DFT results

compound; space group; theory; result
Cs2Cr2USe6; C2/m; r2SCAN+rVV10; "average Bader volume per Cs atom 36.8 Å^3; average Bader volume per Cr atom 11.1 Å^3; average Bader volume per U atom 20.4 Å^3; average Bader volume per Se atom 32.8 Å^3"
Hf2NiS4; Cm; HSE06 + spin-orbit coupling; "intrinsic electrical conductivity divided by the relaxation time at 600 K 0.0017 ×10¹⁸ per Ω m s; intrinsic electrical conductivity divided by the relaxation time at 900 K 0.054 ×10¹⁸ per Ω m s"